## TiN(111) with a full layer of O on the sites of the next N layer and H on one O in three, band of the O-H stretch of hydrogen-bonded OH bonded to three Ti (the lower in wavenumber of 2 such; one mode per cell) at the reacting site after the step O-H* + MoO2Cl2 → O-MoO2Cl* + HCl, 0.9 nm² per periodic cell
rev-vdW-DF2 results
remark: such values missed their lab check in r2SCAN+rVV10; an idealized termination; the product may have lower forms
harmonic wavenumber: 3294 cm⁻¹

## surface reaction Ir(acetylacetonate)* + H* → Ir* + acetylacetone* on Ir(211), Hacac: acetylacetone (enol), acac: acetylacetonate
harmonic transition-state theory on rev-vdW-DF2 results
remark: this method missed its lab check on barriers; the saddle is only one stage's, and another may be higher; DFT didn't follow the whole path
log₁₀(k$_1$/s⁻¹), forward step, per site with θ = 1 for each adsorbed reactant, T = 200 °C: -0.9
log₁₀(k$_1$/s⁻¹), forward step, per site with θ = 1 for each adsorbed reactant, T = 300 °C: 1.6
log₁₀(k$_1$/s⁻¹), forward step, per site with θ = 1 for each adsorbed reactant, T = 400 °C: 3.3
log₁₀(k_−1/s⁻¹), reverse step, per site with θ = 1 for each reacting adsorbate, T = 300 °C: 6.7

## wurtzite ZnO (P63mc), N on O's site next to Sn on Zn's site, charge +1, Cs symmetry, further mode above the host's phonon bands: the 2nd highest of 2, largest on an O with 1 Sn and 3 Zn as neighbours
DFT-r2SCAN results
harmonic wavenumber: 604 cm⁻¹

## solid Ga(C9H15N2)2(Me) (C9H15N2 has SMILES CC(C)(C)NCc1ccc[n-]1), molecular crystal, space group P21/c, 8 formula units per primitive cell, hypothetical packing copied from the Al analogue
r²SCAN+rVV10//rev-vdW-DF2 results
remark: the same calculation in rev-vdW-DF2 missed its lab check on differences between like compounds
magnitude of the static lattice energy (vibrations neglected): 141.6 kJ mol⁻¹
heat of sublimation at 298 K (approximated as static energy − 2RT): 136.6 kJ mol⁻¹

## SiI$_2$N(C(CH$_3$)(NCH$_3$))(CH$_3$)* + I* formation from SiI$_3$N(C(CH$_3$)(NCH$_3$))(CH$_3$)* on (110)-oriented, Co/Si-terminated CoSi$_2$
rev-vdW-DF2 results
remark: this method missed its lab check; a lower, chelated state may have been missed; the saddle has no imaginary mode on a rigid slab; DFT didn't follow the whole path
activation barrier relative to the adsorbed reactant: 0.01 eV

## CH$_2$CH$_2$I on the Ru(0001) surface at a trimethylenemethane precoverage of 2.9 nm⁻², 1.02 nm² cell, tmm: trimethylenemethane
rev-vdW-DF2 results
remark: an adsorbed state may be short-lived
shortest interfacial C–Ru bond, adsorbate C to surface Ru: 2.22 Å
shortest interfacial H–Ru bond, adsorbate H to surface Ru: 1.93 Å
longest C–H bond in the adsorbed species: 1.16 Å
intra-adsorbate C–C bond length: 1.49 Å
d_C–I of the adsorbed species: 2.28 Å

## abstraction RuH$_2$(PF$_3$)$_4$(g) + NH$_2$(g) → RuH(PF$_3$)$_4$(g) + NH$_3$(g)
collision theory for hard spheres 5 Å across results
remark: not checked against measurements; no saddle was found, and the real rate may be far lower; one step's saddle wasn't found in DFT
log10 of an upper limit on the rate constant (cm³ molecule⁻¹ s⁻¹) at 100 °C in the high-pressure limit: -9.3
log10 of an upper limit on the rate constant (cm³ molecule⁻¹ s⁻¹) at 200 °C in the high-pressure limit: -9.2
log10 of an upper limit on the rate constant (cm³ molecule⁻¹ s⁻¹) at 300 °C in the high-pressure limit: -9.2
log10 of an upper limit on the rate constant (cm³ molecule⁻¹ s⁻¹) at 400 °C in the high-pressure limit: -9.1

## dissociation of adsorbed N$_2$H$_4$ into 2 adsorbed NH$_2$ on Mo(110) with 2.9 preadsorbed (CH$_3$)$_3$CN per nm², slab cell with a surface area of 1.75 nm²
r²SCAN+rVV10//rev-vdW-DF2 results
remark: the same calculation in rev-vdW-DF2 missed its lab check on clean surfaces' barriers; any barrier to entering the layer is left out
TS energy vs. gas-phase reactant: -0.85 eV

## Al monomer on bare TaC(100)
r²SCAN+rVV10 results
remark: this method missed its lab check on metal adatoms
E$_{ad}$, free-atom reference (negative for exothermic adsorption): -3.293 eV

## HF$_2$⁻-mediated Si–O bond scission in the SiO$_2$ model cluster Si(OH)$_3$-OSi(OSiH$_3$)$_3$ in water, with 3 extra explicit water molecules and 1 M etchant, via an associative route
LC-ωPBE-D3(BJ)/SMD//B3LYP-D4 results
remark: this method missed its lab check
G(reactant complex) − G(separated reactants) at 25 °C: 12.3 kJ mol⁻¹
free energy of TS1 (Si–F formation with H transfer) relative to the isolated reactants at 25 °C: 59.3 kJ mol⁻¹
relative Gibbs energy of intermediate 1 (adduct, 25 °C, separated reactants = 0): 30.8 kJ mol⁻¹
relative free energy at 25 °C of the adduct formed as the second intermediate, with the sum of the isolated reactants set to zero: 37.5 kJ mol⁻¹
Gibbs free energy of TS3 (Si-O bond cleavage) relative to the separated reactants at 25 °C: 44.7 kJ mol⁻¹
G$_{rel}$ of the product complex (25 °C, reference: infinitely separated reactants): 13.3 kJ mol⁻¹

## aminated m-HfO$_2$(001) (3.8 μ-NH$_2$ nm⁻², 3.8 μ-OH nm⁻²), P atom (bonded to 3 H, and to Hf of the surface) of intact adsorbed PH3, adsorbate coverage of 0.95 per nm²
r²SCAN on r²SCAN+rVV10 geometries results
remark: the surface is metastable, as it has a lower form
net Bader charge of the phosphorus atom in the ground state: 1.45 e
atoms-in-molecules (AIM) charge on P with the core vacancy present and its charge counted: 0.39 e
adsorbate Bader electron gain in the core-hole state (overstates charge transfer): 0.21

## amorphous 1:4:1 indium-gallium-zinc oxide, O atom (neighbours Ga at 1.91 Å (which has 5 O), Zn at 1.92 Å (4 O), In at 2.44 Å (6 O)), defect-free quenched configuration #3, spectral broadening 1 eV, measured ZnO peak used as the energy calibration standard
r²SCAN with a full core hole results
remark: not checked against measurements; a learned potential made the glass
O K-edge absorption cross section at the 1st of 4 peaks: 1.21 Mb
maximum cross-section σ$_{max}$ of O K-edge absorption peak 2 of 4: 0.65 Mb
peak absorption cross section σ$_{peak}$ at the oxygen K edge (3rd peak out of 4): 0.61 Mb
absolute height of the 4th of 4 oxygen K-edge XAS peaks: 0.47 Mb

## gaseous AlH2(SH), name: dihydrido(sulfanyl)aluminium
binary-encounter-Bethe (BEB) theory on G0W0 levels//ωB97X-D3(BJ) results
remark: this method missed its lab check
maximum total electron ionization cross section σ$_{max}$: 8.37 Å²

## bare Pt(111) slab, O atom (in CO; bonded to C) of the adsorbed product of the step CoCp(CO)2 → Co(C5H5)(CO)* + CO*, adsorbate coverage of 0.94 per nm²
r²SCAN ΔSCF on r²SCAN+rVV10 geometries results
remark: its lab check passed, but had no case like this; not fully relaxed in its magnetic state; the product may have lower forms
BE(O 1s) relative to the Fermi edge with single-line experimental calibration: 531.03 eV

## beta-Si3N4 (P63/m), C on N's site next to a vacancy of N, on the N site with 3 Si neighbours at a mean 1.73 Å and the N site with 3 Si neighbours at a mean 1.74 Å, net spin 1 μB at charge -1 and 0 μB at charge -2, in a metastable form at charge -2
DD-r²SCAN results
remark: the pair isn't bound at some charges; such barriers missed their lab check, and real ones can be far lower
classical barrier for electron capture at charge state -1 (configuration-coordinate diagram): 0.65 eV
Marcus barrier height for electron trapping at the defect with charge -1: 0.30 eV
nonradiative hole capture barrier in the Marcus approximation, charge state -2 before capture: 2.42 eV

## OH/H-terminated Si$_{0.5}$Ge$_{0.5}$(100) (OH on dimer Si, H on dimer Ge, on alternate sides of the row), etch step (*GeH)(*Si)2Si(OH) + HCl(g) → (*GeH)(*Si)SiCl(OH) + *SiH (HCl breaking the Si-Si back bond), initial-state d(Si–O) = 1.66 Å, d(Si–Si) = 2.35, 2.37 Å, d(Si–Ge) = 2.47 Å, 1.22 nm² surface cell
r²SCAN+rVV10 results
remark: one random arrangement of the alloy
length of the Si–Cl bond formed in the reaction, in the product geometry: 2.08 Å
length of the Si–H bond formed in the reaction, in the product geometry: 1.49 Å

## rutile germanium oxide (P4$_2$/mnm), silver-for-germanium substitution, charge 0, spin 1/2, about D2h symmetry, nucleus: Ag with 6 O at 1.96 to 2.05 Å, part of the defect and with the most spin
PBEsol on HSE06 geometries results
remark: transition-metal guests' couplings missed their lab check; the orbital term is left out, and may be large
b(¹⁰⁷Ag) (A∥ = a + 2b): -26.6 MHz

## hydrolytic cleavage of the silicon–oxygen bond of the SiO$_2$ model compound Si(OH)F$_2$-OSiH$_3$ by H$_3$O⁺ in aqueous acid, with 6 extra explicit water molecules and 1 M etchant, via an associative route
r²SCAN-D4/SMD//B3LYP-D4 results
remark: this method missed its lab check; probably too high, as the hydronium must stay beside the bond
G$_{rel}$ of the 3rd intermediate (adduct, T = 25 °C, zero at isolated reactants): 49.0 kJ mol⁻¹
G$_{rel}$ of the product complex (25 °C, reference: infinitely separated reactants): 26.3 kJ mol⁻¹

## amorphous 10:1:1 indium-gallium-zinc oxide, O atom (bonded to 3 In at 2.07 to 2.31 Å), pristine, quenched model 7
DFT-r2SCAN results
remark: such values missed their lab check; a learned potential made the glass
¹⁷O quadrupolar coupling constant C_Q: 4.57 MHz
electric field gradient asymmetry parameter: 0.02

## amorphous 5:1:3 indium-gallium-zinc oxide, O atom (neighbours Zn at 1.97 Å (which has 4 O), In at 2.18 Å (5 O), In at 2.20 Å (6 O), In at 2.25 Å (6 O)), defect-free quenched configuration #5, spectral broadening 1 eV, measured ZnO peak used as the energy calibration standard
r²SCAN with half a core hole results
remark: such values missed their lab check; a learned potential made the glass
X-ray absorption onset E$_{onset}$ at the O K edge (0.25 Mb criterion): 531.66 eV
O K-edge XAS intensity-weighted average energy (IWAE, 528–548 eV): 538.35 eV
O K-edge XAS peak position (1st of 3 peaks): 534.0 eV
photon energy of O K-edge absorption peak 2 of 3: 537.9 eV
energy of the 3rd of 3 peaks in the O K-edge XAS spectrum: 539.1 eV

## amorphous 1:3:6 indium-gallium-zinc oxide, O atom (neighbours Zn at 1.94 Å (which has 4 O), Zn at 1.96 Å (4 O), Zn at 1.97 Å (4 O), In at 2.36 Å (6 O)), defect-free quenched configuration #8, spectral broadening 1 eV, measured ZnO peak used as the energy calibration standard
LAK with a full core hole on r²SCAN geometries results
remark: such values missed their lab check; a learned potential made the glass
X-ray absorption onset E$_{onset}$ at the O K edge (0.25 Mb criterion): 531.77 eV
O K-edge XAS intensity-weighted average energy (IWAE, 528–548 eV): 538.44 eV
O K-edge XAS peak position (1st of 4 peaks): 533.8 eV
photon energy of O K-edge absorption peak 2 of 4: 535.0 eV
energy of the 3rd of 4 peaks in the O K-edge XAS spectrum: 538.4 eV
O K-edge XANES peak energy (peak 4 of 4): 544.4 eV

## In-Zn-O in the amorphous phase (In:Zn at. ratio 5:1), O atom (bonded to 2 In and 1 Zn at 1.92 to 2.09 Å), pristine, quenched model 6
DFT-r2SCAN results
remark: such values missed their lab check; a learned potential made the glass
¹⁷O quadrupolar coupling constant C_Q: 4.67 MHz
electric field gradient asymmetry parameter: 0.22

## a shorted capacitor of tetragonal (P4mm) PbZr0.5Ti0.5O3 (001) between Rh(001) electrodes, 16 cation planes thick, ending in (Zr,Ti)O2 below and PbO above, ordered alloy, fcc Rh strained to fit the film, single domain, at the bottom electrode
r²SCAN+rVV10 results
remark: this method missed its lab check; the electrode is strained by up to 6.0%; an interface reacted; includes any change in the interface's bonding
change in electron Schottky barrier height on polarization reversal (P away from minus toward the electrode): 0.75 eV
screening length λ$_{eff}$: 0.040 Å

## gas-phase dissociation Ti(OMe)4 → Ti(OMe)3 + OCH3
CCSD(T)//ωB97X-D3(BJ) results
remark: not checked against measurements
BDE(0 K): 4.16 eV